## CoFeNdGe2 (I-4m2)
SevenNet-l3i5 (machine-learned potential) results
enthalpy of formation: -0.6 eV per atom

## ordered Sn0.5Si0.25Ge0.25O2 (Imm2)
r2SCAN results
a-axis length: 6.423 angstrom
lattice constant b: 6.459 angstrom
c-axis length: 5.992 angstrom
density: 6.227 g cm⁻³
average distance from each atom to its closest neighbor: 1.858 angstrom

## wurtzite MgO (P63mc)
LDA results
calculated Eg: 3.4 eV
measured: MgO (phase not stated): band gap = 7.8 eV (bulk value, approximate)

## SnPdAg2 (Pm), -1% biaxial strain in the (100) plane
r2SCAN results
cell volume per atom: 18 Å³/atom